Computed values

r2SCAN+rVV10//rev-vdW-DF2 predicts that CH3N(CH)CH2(a) → CH3NCH2(a) + CH(a) at the Al-terminated NiAl(100) surface (remark: the same calculation in rev-vdW-DF2 missed its lab check) has an activation energy (Ea) relative to the adsorbed reactant state of 1.22 eV.